DFT results

Compound; Case; Method; Remark; C_Q (e²qQ/h) of ¹⁷O [MHz]
low-density a-InGaZnO₄ model with ρ = 4.75 g·cm⁻³; O atom (bonded to 2 In and 1 Ga at 1.84 to 2.10 Å), melt-quench model no. 3, without defects; LAK on r2SCAN geometries; "such values missed their lab check; a learned potential made the glass"; 4.16